DFT results

Within r2SCAN, the Mg–N complex (MgHf–NO) in monoclinic HfO2 (space group P21/c) (charge +2, at a 3-fold site of O, C1 symmetry, local vibrational mode: the 2nd highest of 2, an asymmetric O-N-O stretch) is found to have a kinetic energy distribution (KED) fraction for the N atom in the defect of 0.53, a modal KE fraction (O neighbour, 1.38 Å from defect N) of 0.31 and a modal KE fraction (O neighbour, 1.32 Å from defect N) of 0.09. N at a substitutional site (NSi) in Si (charge 0, C3v symmetry, local vibrational mode: the only one, 2-fold degenerate) was studied in r2SCAN, where its kinetic energy distribution (KED) fraction for the N atom in the defect equals 0.78, its higher of the kinetic energy distribution (KED) fractions for the 2 silicon atoms 1.84 Å from the defect's nitrogen equals 0.07, its kinetic energy fraction of the mode localized on the smaller contributor of the 2 Si neighbors at 1.84 Å from the defect N equals 0.07 and its fractional contribution to the mode kinetic energy from a Si neighbour 1.85 Å away from the N of the defect equals 0.07. Within r2SCAN, the C–C complex (C_Si–C_i) in 4H-SiC (4H polytype, charge +1, Cs symmetry, local vibrational mode: the 3rd highest of 7) is found to have a fractional contribution of one of the defect's two carbon atoms to the kinetic energy of the mode of 0.55, a mode KE fraction on C at 1.52 Å from the defect C (maximum over 2 such atoms) of 0.22, a mode KE fraction on a C neighbor at 1.52 Å from the defect C (lower value of 2 such neighbors) of 0.21 and an angle between the c axis and the displacement of one of the two C atoms in the defect of 89 deg. The Hf–H complex (Hf_Al–H_i) in alpha-Al2O3 (space group R-3c) (charge -2, C1 symmetry, local vibrational mode: the 3rd highest of 3, a bend or wag of H across its bonds to Al and Hf) was studied in r2SCAN, where its kinetic energy distribution (KED) fraction for the H atom in the defect equals 0.92, its kinetic energy fraction of the mode localized on an O atom near the defect equals 0.03 and its angle of the mode eigenvector to the crystallographic c axis at the defect's hydrogen atom equals 49 deg. B on Mg's site next to interstitial H in MgO (space group Fm-3m) (charge +2, Cs symmetry, local vibrational mode: the 4th highest of 7, a bend or wag of H across its bond to O) was studied in r2SCAN, where its kinetic energy distribution (KED) fraction for the H atom in the defect equals 0.84, its kinetic energy distribution (KED) fraction for the B atom in the defect equals 0.05, its fraction of the mode's kinetic energy on an O atom 1.40 Å from the defect's B (larger fraction of 2 such atoms) equals 0.02, its fraction of the mode's kinetic energy on an O atom 1.40 Å from the defect's B (smaller fraction of 2 such atoms) equals 0.02 and its angle between ⟨110⟩ and the displacement of the defect H atom equals 16 deg. Within r2SCAN, the As–H complex (As_N–H_i) in GaN (charge +1, Cs symmetry, local vibrational mode: the 3rd highest of 4, a bend or wag of H across its bond to N) is found to have a kinetic energy distribution (KED) fraction for the H atom in the defect of 0.89 and an angle of the mode eigenvector to the crystallographic c axis at the defect's hydrogen atom of 90 deg. Within r2SCAN, interstitial Si in alpha-quartz SiO2 (space group P3221) (charge +2, C1 symmetry, local vibrational mode: the 3rd highest of 3 found about its light atoms, mostly of atoms other than the defect's Si, in a phonon gap) (remark: further local modes may be missing) is found to have a modal KE fraction (O neighbour, 2.00 Å from defect Si) of 0.50, a kinetic energy fraction of the mode localized on an O atom near the defect of 0.23, a normalised kinetic energy distribution (KED) weight of the Si atom contributing more to the mode out of 2 nearby of 0.12 and a fraction of the mode's kinetic energy on a nearby Si atom (smaller contribution of 2 such atoms) of 0.07. Be replacing Ga (BeGa) in GaAs (charge -1, Td symmetry, local vibrational mode: the only one, 3-fold degenerate) was studied in r2SCAN, where its kinetic energy distribution (KED) fraction for the Be atom in the defect equals 0.93. Within r2SCAN, the B–C complex (BSi–CSi) in β-Si3N4 (space group P63/m) (charge +1, Cs symmetry, local vibrational mode: the 3rd highest of 4 found about its light atoms, in a phonon gap) (remark: further local modes may be missing) is found to have a kinetic energy distribution (KED) fraction for the B atom in the defect of 0.20, a modal KE fraction (N neighbour, 1.59 Å from defect B) of 0.15, a normalised kinetic energy distribution (KED) weight of the N atom contributing more to the mode out of 2 nearby of 0.12, a modal KE fraction (N neighbour, 1.58 Å from defect B) of 0.12 and a fraction of the mode's kinetic energy on a nearby N atom (smaller contribution of 2 such atoms) of 0.07. Within r2SCAN, the vacancy–H complex (V_Zn–H_i) in monoclinic InGaZnO4 (space group P2/m) (Ga and Zn ordered in rows, charge -1, Cs symmetry, local vibrational mode: the highest of 3, mainly a stretch of O-H) is found to have a kinetic energy distribution (KED) fraction for the H atom in the defect of 0.94 and a modal KE fraction (O neighbour, 0.98 Å from defect H) of 0.06. The C–H complex (C_O–H_i) in monoclinic HfZrO4 (space group Pc) (polar orthorhombic phase, Hf and Zr in alternate (001) planes, charge -3, at a 4-fold site of O, C1 symmetry, local vibrational mode: the 3rd highest of 4) was studied in r2SCAN (remark: the structure may be metastable in r2SCAN), where its kinetic energy distribution (KED) fraction for the H atom in the defect equals 0.90, its modal KE fraction (O neighbour, 2.23 Å from defect H) equals 0.03 and its modal KE fraction (O neighbour, 2.29 Å from defect H) equals 0.02. Within r2SCAN, the Sn–H complex (Sn_Ge–H_i) in zinc-blende SiGe (an ordered alloy, charge -1, C3v symmetry, local vibrational mode: the 3rd highest of 4, mostly of atoms other than the defect's H, degenerate) (remark: the cell may be too small) is found to have a fractional contribution to the mode kinetic energy from a Si neighbour 1.61 Å away from the H of the defect of 0.57, a normalised kinetic energy distribution (KED) weight of the Ge atom contributing more to the mode out of 2 nearby of 0.09 and a fraction of the mode's kinetic energy on a nearby Ge atom (smaller contribution of 2 such atoms) of 0.07. Within r2SCAN, N in an interstitial position (N_i) in bixbyite In2O3 (charge +2, C1 symmetry, local vibrational mode: the 2nd highest of 3, an asymmetric O-N-O stretch) is found to have a kinetic energy distribution (KED) fraction for the N atom in the defect of 0.61, a modal KE fraction (O neighbour, 1.36 Å from defect N) of 0.22, a modal KE fraction (O neighbour, 1.34 Å from defect N) of 0.15 and an angle between ⟨110⟩ and the displacement of the defect N atom of 12 deg. Within r2SCAN, the vacancy–H complex (V_Zn–H_i) in ZnO (charge -1, Cs symmetry, local vibrational mode: the 5th highest of 5 found about its light atoms, mostly of atoms other than the defect's H, in a phonon gap) (remark: further local modes may be missing) is found to have a modal KE fraction (O neighbour, 0.98 Å from defect H) of 0.50, a kinetic energy fraction of the mode localized on a Zn atom near the defect of 0.06, a kinetic energy distribution (KED) fraction for the H atom in the defect of 0.03 and a kinetic energy fraction of the mode localized on an O atom near the defect of 0.02. The Si–vacancy complex (SiHf–VO) in zircon-type HfSiO4 (charge +2, Cs symmetry, local vibrational mode: the 2nd highest of 5, mostly of atoms other than the defect's Si, in a phonon gap) was studied in r2SCAN, where its mode kinetic energy fraction on the 4th-largest contributor of 4 nearby Si atoms equals 0.03 and its kinetic energy fraction of the mode localized on an O atom near the defect equals 0.02.